Computed values

PtTiSe₄ (No. 10), lattice fixed to that of NbPtSe₄
functional: rVV10
average nearest-neighbour interatomic distance: 2.598 Å
mean distance between the titanium site and the 6 closest atoms: 2.616 Å

SnSrO₂ (No. 11), +1.5% [001]/[010] shear strain
functional: PBEsol
average nearest-neighbour interatomic distance: 2.148 Å
distance from tin to the closest atom in its first coordination shell: 2.039 Å
distance from tin to the furthest atom in its first coordination sphere: 2.268 Å

Sn5Ge7 (P3), +2.4% shear strain between [0001] and [11-20]
functional: PBE
average nearest-neighbour interatomic distance: 2.597 Å
distance from tin to the closest atom in its first coordination shell: 2.628 Å
distance from tin to the furthest atom in its first coordination sphere: 2.812 Å

ordered SnS₁.₇₅Se₀.₂₅ (No. 160), (101̄0) plane strained biaxially by -2.4%, remaining dimensions unchanged
functional: LDA
average nearest-neighbour interatomic distance: 2.547 Å
distance from sulfur to the closest atom in its first coordination shell: 2.530 Å
distance from sulfur to the furthest atom in its first coordination sphere: 2.561 Å